First-principles data

Formula, Space group, Functional, Remark, Calculated direct band gap [eV]
ordered In0.5Ga0.5Te, "I222, No. 23", SCAN, doubtful: the gap is so narrow that the bands may be crossed or inverted, 0.055
Hf3Si3N8, "P-6, No. 174", DFT-HSE06, -, 3.559